First-principles data

DFT-PBE gives a lead-for-gallium substitution (next to 3 As and 1 Sb) in Ga₃SbAs₂ (space group P3m1, no. 156) (16.7% Pb doping) a lattice constant a of 4.265 Å, a lattice constant c of 10.64 Å, a mean distance from the doped site to its 4 nearest neighbours of 2.858 Å and a change in volume per atom of 7.591 %.
DFT-r2SCAN predicts that TaNb₃N₄ (space group Imm2, no. 44) has a lattice constant a of 2.964 Å, a lattice constant b of 11.18 Å and a lattice constant c of 5.138 Å.